Calculated properties

PBEsol run on cubic RhCo2 (Fd-3m) finished: lattice parameter a = 6.558 angstrom
r2SCAN run on tetragonal AgCuSb (I4/mmm) finished: lattice parameter a = 4.227 angstrom, c-axis length = 12.66 angstrom, density = 8.610 g/cm³, mean NN distance = 2.726 angstrom, shortest interatomic distance = 2.713 angstrom